DFT results

With GGA-PBE, we obtain for an IrBa2(110) slab (I4/mcm) (remark: perhaps lowered by a distortion) a surface energy of 0.21 J/m2.

Calculations on Pd/Pd(100) (ε = +2%, T = 450 K, F = 0.2 ML/s) with PBE barriers and bonds in kinetic Monte Carlo yield a log10 of the islands per cm² of 12.59 and a seed left bare at 1 ML of 9.17 %.

With the study of doping limits (r2SCAN, against HSE06's band edges), we obtain for IrLiSe2 (P-3m1) a p-type doping limit above the valence-band top of -0.74 eV and a n-type doping limit below the conduction-band bottom of 1.04 eV.

With r²SCAN, we obtain for BaHfB2O6 (R-3c) a hole self-trapping energy of 0.73 eV and a depth of the self-trapped hole's level of 2.04 eV.

With HSE06+D3, we obtain for ZnThN2 (P3m1) a volume of 15.1 Å³/atom.

With r2SCAN+rVV10, we obtain for NiZnF6 (P21/c) a density of 4.46 g/cm³, an energy above competing phases of 10 meV/atom and a cohesive energy of 3.57 eV/atom.

With r²SCAN, we obtain for YLuF6 (P-6) a density of 6.05 g/cm³, an energy above competing phases of 17 meV/atom and a cohesive energy of 6.14 eV/atom.

Calculations on a Cd2GeS4(001) slab (I-4) with r²SCAN yield a semilocal ionisation energy of 6.09 eV and a semilocal electron affinity of 3.91 eV.